## Mg2Ag2In (P4/mbm), (100) surface, 7.5 Å film
r2SCAN+SOC results
calculated band gap: 0.00 eV

## Cd4MgSTe4 (P1)
AM05 results
calculated band gap: 0.91 eV

## Co2Pt3Cu7 (Cmmm, No. 65)
PBEsol results
calculated band gap: 0.00 eV

## Mg2Hf2Pt3 (R-3m, No. 166)
MGGAC results
calculated band gap: 0.00 eV

## Rb5Cl4I (C2/m)
vdW-DF2 results
calculated band gap: 3.38 eV

## CdSn3Se4 (R-3m), (10-10) surface, 6.0 Å film
HISS results
calculated band gap: 0.33 eV

## IrF3 (R-3c, No. 167), (11-20) slab, 12.4 Å thick
HSE06 results
calculated band gap: 2.13 eV

## BaIrAs2, (001) film, about 11 Å thick (on the ordered crystal's own axes), with Ru for the outermost Ir
HISS results
calculated band gap: 0.00 eV